formula, symmetry, system, theory, remark, result, measured
Y₄Sc₂WO₁₂, #1, -, PET-MAD-S 1.6 (machine-learned potential), -, cell volume per atom 13 Å3/atom, -
cubic Hf3N4, I-43d, -, DD-RSH-CAM, -, calculated minimum vertical band gap 1.869 eV, "band gap = 1.8 eV (cubic Th3P4 type, nearly direct; spectroscopy combined with theory, soft X-ray spectroscopy)"
ScTiP2, R-3m, at 10 GPa, LDA, -, density of states N(E) averaged over approximately E_F ± 0.2 eV 0.484 states/eV per atom; mean carrier speed at the Fermi energy 4.550 10⁵ m/s, -
Cs2Sr2PBi, P4mm, -, mBJ, -, calculated energy gap 1.9 eV, -
LiSr2CuO4, P4/mmm, -, r²SCAN, -, cell volume per atom 13 Å3/atom, -
SrAg₂GaSn, #107, -, r²SCAN, -, "density of states N(E) averaged over approximately E_F ± 0.2 eV 0.409 states/eV per atom; intraband plasma frequency ω_p (isotropic average) 5.476 eV; in-plane Drude plasma frequency 4.867 eV; Drude plasma energy ħω_p along the c axis 6.526 eV; product of resistivity and electron mean free path, averaged over directions 14.28 10⁻¹⁶ Ω m²; ρλ perpendicular to the c-axis 16.47 10⁻¹⁶ Ω m²", -
MgLa2GaN, P4/mmm, -, GGA-PBEsol, -, density of states N(E) averaged over approximately E_F ± 0.4 eV 0.519 states/eV per atom; maximum zone-centre vibrational frequency of the computational cell 461.5 cm^-1, -
KNaLi₂Se₂, #99, -, PET-MAD-S 1.6 (machine-learned potential), without LO-TO splitting, highest-frequency Γ mode without LO–TO splitting 376 cm^-1, -